{"compound": "V_O-2H complex in a-InGaZnO with In:Ga:Zn = 1:4:1", "system": "averaged over sites", "method": "HSE06 (relaxed in HSE06) + transition-state theory with r2SCAN prefactors", "remark": "a learned potential made the glass; not checked against measurements", "log10 hopping rate [s⁻¹], easiest (lowest-Ea) H hop among metals, charge 0, 100 °C": 1.3}